Simulation summary

With HSE06, we obtain for Ag4InGa (space group #63) a density of electronic states g(E) within roughly 0.4 eV on either side of the Fermi level of 0.202 states/eV per atom. Calculations on ScInAl2O6 (space group #164) with GW (G0W0@PBE) yield a calculated direct band gap of 4.947 eV.